{"formula": "fluorine-terminated m-HfO2(001) with a bridging F density of 7.6 nm⁻²", "case": "surface O atom (bonded to H and 2 Hf; 0.1 Å below the adsorbate-free surface's top heavy atom) beside reacted hexafluoroacetylacetone (enol) (split into C5HF6O2 (on Hf) and H (on O)), 0.95 nm⁻² coverage", "xc": "r2SCAN+rVV10", "remark": "one of several forms of this termination; the surface is metastable, as it has a lower form; other products may be lower", "bond length d(O-H) [Å]": 0.96, "distance from O to its nearest bonded Hf neighbour [Å]": 2.03, "distance from O to its farthest bonded Hf neighbor [Å]": 2.16}